Calculated properties

Calculations on the L12 Al3Sc(111) / 7 atomic planes of N-terminated rock-salt TaN(111) / L12 Al3Sc(111) junction (stack listed bottom to top, 4:13:4 surface unit cells, maximum strain 2.1%, twist between close-packed rows of successive crystals 14° then 14°, leads aligned) with DFT-r2SCAN (remark: this method missed its lab check; an idealized interface) yield a work of adhesion between the TaN and the upper Al3Sc of 1.62 J m⁻².
Calculations on Mg+Hf co-substituted GaN in the zinc blende structure (cation site fractions: Mg 8.33%, Hf 8.33%) (zero external stress, random alloy modelled by one Ga40Mg4Hf4N48 SQS) with DFT (LDA) (remark: not checked against measurements) yield a total energy difference with respect to the wurtzite phase of 14.1 meV per formula unit.
Calculations on the etch step (*Ge)2(*GeH)Si(OH) + H2O(g) → (*Ge)2Si(OH)2 + *GeH2 (H2O breaking the Si-Ge dimer bond) on Si0.5Ge0.5(100)-(2×1), with one H on each dimer atom (at the Si that starts bonded to O at 1.66, Ge at 2.39, Ge at 2.39 and Ge at 2.46 Å, whose 2.46 Å bond breaks, 1.22 nm² cell) with transition-state theory on HSE06-D3(BJ)//r2SCAN+rVV10 with a ωB97M-V cluster correction (remark: r2SCAN+rVV10 missed its lab check on barriers; one random arrangement of the alloy) yield a log10(r/s⁻¹) for barrier crossing per vacant site from the gas at 1 Torr and 25 °C of -11.7, a log10(r/s⁻¹) for barrier crossing per vacant site from the gas at 1 Torr and 250 °C of -5.7, a log10(r/s⁻¹) for barrier crossing per vacant site from the gas at 1 Torr and 600 °C of -2.4, a log10 of the elementary-step rate constant in s⁻¹ from the adsorbed state at T = 25 °C of -7.9, a log10 of the elementary-step rate constant in s⁻¹ from the adsorbed state at T = 250 °C of 0.6 and a log10 of the elementary-step rate constant in s⁻¹ from the adsorbed state at T = 600 °C of 5.1.
With LC-ωPBE-D3(BJ)/SMD//B3LYP-D4, we obtain for the wet-etch step in which HF in water breaks the Al-O bond of the Al2O3 cluster model Al(OH)F(H2O)-OAl(OH)2(H2O) (pathway with the entering group first bound to the metal, at 1 M etchant with 3 more explicit waters) (remark: this method missed its lab check; the change with temperature is unreliable; the metal has fewer neighbors than in many solids, so may react far more easily than its film; the metal may hold too few waters; ωB97M-V's barriers on metals are below measured ones; forms with a further bridge, which can be much lower, were left out) a per-bond log10 TST rate (rate in s⁻¹) for 1 M etchant at T = 80 °C of 4.2.
Calculations on yttrium-doped wurtzite GaN (33.3% of cation sites) ((0001) film, in-plane biaxial strain +3%, a single quasi-random Ga32Y16N48 configuration) with r2SCAN+rVV10 (remark: not checked against measurements) yield an ε_⊥^S (static, E ⊥ c) of 12.72 and a static k value along c at fixed strain of 16.81.
With RPBE, we obtain for interstitial F at a Σ5 (210)[001] symmetric tilt grain boundary in Cu3Au-structured Al3Sc (one segregated atom for every 1.12 nm² of boundary) (remark: not checked against measurements) a Rice-Wang strengthening energy per solute atom (positive = strengthening, negative = embrittling), solute left at its as-cleaved site of -0.85 eV.
Calculations on the reaction SiH3Br* → SiH3* + Br* on Si-terminated TaSi2(10-12) with RPBE//rev-vdW-DF2 (remark: not checked against measurements) yield a reaction energy for separately adsorbed reactants and products of -0.87 eV.
With r2SCAN on HSE06 geometries, we obtain for substitutional phosphorus on the oxygen site (P_{O}) in baddeleyite-type HfO2 (charge +2, spin 1/2, on the O site with 3 Hf at a mean 2.08 Å, about C1 symmetry, nucleus: P with 1 O at 1.69 Å and 3 Hf at 2.50 to 2.82 Å, part of the defect and with the most spin) (remark: this charge is never the stable one; the isotropic part lacks core polarization) a ³¹P Fermi contact hyperfine constant of 337 MHz and a b(³¹P) (A∥ = a + 2b) of 224 MHz.
With DFT-r2SCAN, we obtain for an In atom (bonded to 6 O; 3.97 Å from the defect) at an O vacancy holding one H (charge -1; as H on metal; the missing O was bonded to 2 In and 2 Ga; nearest metals Ga at 2.1 Å, In at 2.4 Å, Ga at 2.4 Å, In at 2.8 Å and In at 3.2 Å) in InGaZnO4 quenched into the amorphous state at 270 K ps⁻¹ (remark: not checked against measurements; a learned potential made the glass; it may ionize in a larger cell; metals trap two of the electrons, and in HSE06 such forms are almost never as stable as charge +1; includes a lasting rearrangement of the glass; without the cell's charged background, about 0.2 eV higher per unit of positive charge; with the core hole its sign may differ) an initial-state In 1s core-level shift (CLS) from the mean In binding energy in the defect-free film of -0.12 eV and an initial-state ΔBE(In 1s) vs. the same atom without the defect of 0.07 eV.
Calculations on a 5-atom Cu cluster on bare ZrN(100) (lowest heaped or upright form) with r2SCAN+rVV10 yield a minimum Cu–Cu distance within the cluster of 2.32 angstrom, a distance to the nearest surface N atom of 1.99 angstrom, a Σq_Bader over the cluster atoms of -0.91 e, a net spin magnetization of the cluster by Hirshfeld partitioning of 0.0 μ_B and an E_adh (vs. isolated cluster at its as-adsorbed geometry, positive if bound) of 7.89 eV.
Calculations on substitutional boron on the carbon site (B_{C}) in 4H-SiC (4H polytype, charge +1, spin 1, on the quasi-cubic site of C, about Cs symmetry, nucleus: B with 4 Si at 1.93 to 2.01 Å, part of the defect and with the most spin) with DD-PBE0 on HSE06 geometries (remark: the ground state is unsure) yield an isotropic component of the boron-11 hyperfine interaction of 5.27 MHz, an axial part b of the boron-11 hyperfine tensor (where A∥ = a + 2b) of -9.54 MHz, a ¹¹B quadrupolar coupling constant C_Q of -1.75 MHz and a net spin within the atom's Voronoi cell of 0.524 electrons.
Calculations on the reaction O-[C3H9Si]* + Ir(acac)3 → O-Ir(acac)2* + [C3H9Si]acac (Ir(acac)3 = tris(acetylacetonato)iridium) at a full inhibitor layer of (dimethylamino)trimethylsilane (bound by SiMe3(NMe2) + H* → SiC3H9* + C2H7N; 0.7 per nm²) on methylated amorphous SiO2 (a model of SiOCH), with 2.8 Si-CH3 and 1.4 OH per nm² (1.45 nm² cell, gas at 10 Pa) with transition-state theory on optB88-vdW//r2SCAN+rVV10 (remark: not checked against measurements; crowded by its periodic images; from a constrained structure, not a true saddle; one patch of a glass that a learned potential made; the final products' energy is unknown; the slab may have a lower form; with estimated vibrations) yield a log10 of net reaction events per site per second at 150 °C, disregarding competing reactions of -40.5, a log10 of net reaction events per site per second at 250 °C, disregarding competing reactions of -32.9 and a log10 of net reaction events per site per second at 350 °C, disregarding competing reactions of -28.3.
Calculations on a short-circuited metal-ferroelectric-metal capacitor of P4mm BaTiO3(001) with SrO-terminated SrRuO3(001) as the metal (17 cation planes thick, ending in TiO2, at -3% biaxial strain, cubic perovskite SrRuO3 strained to fit the film, abrupt single-domain model, at the interface that the polarization points toward) with r2SCAN+rVV10 (remark: not checked against measurements) yield a d_int (last cation plane of the film to first plane of the electrode) of 1.90 angstrom, an electrode rumpling (first atomic layer) of 0.16 angstrom, a Bader charge per unit area of the electrode half nearer the interface of 0.47 e/nm², an average net charge on the film's outermost oxygen atoms from Bader analysis of -1.30 e and a maximum vertical offset Δz of the film's O from its outermost cations (positive toward the electrode) of -0.16 angstrom.
With ωB97M-V/C-PCM//B3LYP-D4 with no outer waters and a literature proton hydration energy, we obtain for the aqueous equilibrium [Ge(OH)5]⁻ + Cl⁻ + H⁺ ⇌ [GeCl(OH)4]⁻ + H2O (remark: not checked against measurements, and ωB97M-V/SMD's mean absolute error on binding constants is 8.1 log units) a log10 equilibrium constant (25 °C) of 9.1.
Calculations on the etch step (*Si)3Si(OH) + HCl(g) → (*Si)3SiCl + H2O(g) (HCl replacing OH) on OH/Si(111) at 1 ML coverage (one OH on every topmost Si) (1.15 nm² slab model) with r2SCAN+rVV10 (remark: the saddle covers only a later part of the step) yield a zero-point correction to the activation barrier (from the start of the path) of 0.06 eV and a change in zero-point energy from the separated reactants to the transition state of 0.14 eV.
Calculations on the gas-phase dissociative ionization e⁻ + GaMeBr2 → GaBr2 + CH3⁺ + 2 e⁻ with B2GP-PLYP-D3(BJ)//ωB97X-D3(BJ) (remark: not checked against measurements) yield a thermochemical onset at 0 K of 12.83 eV.